Computed values

formula; space group; method; atomic volume [Å³ per atom]
HfTa2SiC4; P3m1; LAK; 13.9